With TASK, we obtain for Lu$_{2}$SbPO$_{8}$ (space group P-42m, no. 111) (remark: doubtful) a hole mass (harmonic mean over directions) of 3.135 m_e. With DFT (r2SCAN), we obtain for the (100) surface plane of Nb$_{8}$W$_{2}$Mo intermetallic (space group C2/m, no. 12) (thickness t = 11.5 Å) a density of states within about 0.2 eV of the Fermi level of 0.915 states/eV per atom. With r2SCAN+rVV10, we obtain for SrMnTeO$_{6}$ (space group P312, no. 149) a calculated widest gap near the Fermi level of 2.289 eV and a calculated gap between filled and empty levels of 2.289 eV. Calculations on HfGeSiN$_{4}$ (space group I2$_{1}$2$_{1}$2$_{1}$, no. 24) with DFT (r2SCAN) yield a lattice constant a of 6.070 Å, a lattice constant b of 6.938 Å and a lattice constant c of 7.390 Å. With DFT-PBEsol, we obtain for vanadium incorporated on the Cr sublattice in CrIr$_{3}$ intermetallic (space group Pm-3m, no. 221) (1 in every 8 substituted) a density of states within about 0.4 eV of the Fermi level of 0.759 states/eV per atom, a spin polarisation near the Fermi level of 35.14 %, a net spin moment of the cell of 8.536 μB and a largest spin moment on one atom of 1.673 μB. With PBEsol+SOC, we obtain for CuZrF$_{6}$ (copper zirconium fluoride) (space group C2/m, no. 12) a net magnetic moment of 0.12 μB/atom. With r2SCAN+D3(BJ), we obtain for C$_{14}$N$_{2}$H$_{6}$SeS (space group P1, no. 1) a formation energy of 0.04 eV/atom. Calculations on neutral V$_{Cl}$ in Cs$_{2}$TeCl$_{4}$I$_{2}$ (space group I4/mmm, no. 139) (simulation box of 36 atoms) with DFT (LDA) yield a net spin moment of the cell of 1 μB and a largest spin moment on one atom of 0.543 μB. Calculations on the Ca$_{4}$La$_{2}$As$_{3}$O$_{2}$(101) surface (space group I4/mmm, no. 139) (thickness t = 8.9 Å) with hybrid DFT (HSE06) yield a work function of 2.40 eV. With DFT (r2SCAN), we obtain for Ca$_{Ba}$ in BaMnAl$_{3}$ intermetallic (space group Pm-3m, no. 221) (1 in every 8 substituted) a substitution energy of -0.02 eV. Calculations on Fe$_{3}$O$_{4}$ (iron oxide) (space group I4$_{1}$/amd, no. 141) with DFT (r2SCAN) yield a lattice constant a of 5.976 Å and a lattice constant c of 8.449 Å. With DFT-PBEsol, we obtain for the (11-20) surface plane of HfTaNb intermetallic (space group P3m1, no. 156) (thickness t = 7.0 Å) a work function of 4.72 eV. With r2SCAN+rVV10, we obtain for Be$_{Te}$ in InSiTe$_{3}$ (space group P-31m, no. 162) (1 in every 18 substituted) (remark: doubtful: it includes the strain energy of another functional's geometry) a substitution energy of 2.63 eV. With hybrid DFT (HSE06), we obtain for the (110) surface of Mn4Co3Ni (space group P4/mmm) (10.0 Å film) a density of states within about 0.2 eV of the Fermi level of 0.402 states/eV per atom, a spin polarisation near the Fermi level of -35.88 % and a largest spin moment on one atom of 3.996 μB. Calculations on Ti$_{3}$Pt$_{2}$NiGe$_{3}$ (titanium platinum nickel germanide) (space group Imm2, no. 44) with DFT (LDA) (remark: doubtful: it includes the strain energy of another functional's geometry) yield a formation energy of -0.84 eV/atom. Calculations on In$_{Si}$ in V$_{2}$Si$_{2}$O$_{7}$ (space group C2/m, no. 12) (1 in every 6 substituted) with hybrid DFT (HSE06) (remark: doubtful: the cell isn't fully relaxed) yield a calculated widest gap near the Fermi level of 1.385 eV, a calculated gap between filled and empty levels of 0.685 eV, a net spin moment of the cell of 11 μB and a largest spin moment on one atom of 1.623 μB.